Simulation summary

crystal  space group  theory  result
Ga2ScN3  Cmc21  DFT-HSE06  calculated E_g^dir 4.27 eV; crystal density 5.10 g cm⁻³; energy relative to competing phases 129 meV per atom
Ga3Cu3Se4Br4  I222  DFT-HSE06  calculated E_g^dir 2.04 eV
HgLiB3O6  P21/c  DFT-HSE06  calculated E_g^dir 5.35 eV; calculated E_g (with SOC) 5.29 eV; crystal density 4.33 g cm⁻³; energy relative to competing phases 37 meV per atom
TaHf2YO8  P2/c  DFT-r2SCAN  calculated E_g^dir 3.93 eV; calculated E_g (with SOC) 3.89 eV